Calculated properties

Crystal & Symmetry & Theory & Remark & Bulk over shear modulus & Longitudinal sound speed [km/s] & Transverse sound speed [km/s] & Mean sound speed [km/s] & Debye temperature [K] & Minimum lattice thermal conductivity [W/(m K)] \\
\hline
Au₃Pd₃Zr₂ & R32 & r²SCAN & metallic, and in good metals electrons carry most of the heat & 5.75 & 4.01 & 1.51 & 1.71 & 196 & 0.58 \\
Pt₁₂TaSc₃ & P4/mmm & r²SCAN & metallic, and in good metals electrons carry most of the heat & 2.23 & 4.60 & 2.44 & 2.72 & 324 & 0.84 \\
ZrCrCuS₄ & P2/m & r²SCAN & - & 2.26 & 5.18 & 2.73 & 3.05 & 345 & 0.85 \\
Mn₃Mo₃B₄ & Amm2 & r²SCAN & metallic, and in good metals electrons carry most of the heat & 1.36 & 7.86 & 4.79 & 5.29 & 725 & 2.1 \\
NbW2B4 & Immm & r²SCAN & metallic, and in good metals electrons carry most of the heat & 1.53 & 7.20 & 4.26 & 4.72 & 655 & 1.9 \\
IrTl₂K₂O₆ & C2/m & r²SCAN & metallic, and in good metals electrons carry most of the heat & 2.09 & 3.86 & 2.09 & 2.33 & 274 & 0.70 \\
PdFe₄Ni₄S₈ & F4̄3m & r²SCAN & metallic, and in good metals electrons carry most of the heat & 2.72 & 4.96 & 2.46 & 2.76 & 326 & 0.86 \\
Zn₄Cu₂Y₃ & C2/m & r²SCAN & metallic, and in good metals electrons carry most of the heat & 2.63 & 4.23 & 2.13 & 2.39 & 264 & 0.65 \\
V5W2Ir & I4/mmm & r²SCAN & metallic, and in good metals electrons carry most of the heat & 2.29 & 5.79 & 3.04 & 3.40 & 421 & 1.1 \\
Hf₃InN₂ & P6₃/mmc & r²SCAN & metallic, and in good metals electrons carry most of the heat & 1.57 & 5.21 & 3.06 & 3.39 & 409 & 1.0 \\
Au₄HfMg & C2/m & r²SCAN & metallic, and in good metals electrons carry most of the heat & 2.86 & 3.59 & 1.75 & 1.97 & 224 & 0.58 \\
V₃Tl₅Cl₁₂ & P6̄2m & r²SCAN+U+rVV10 & metallic, and in good metals electrons carry most of the heat & 2.87 & 2.91 & 1.42 & 1.59 & 159 & 0.36 \\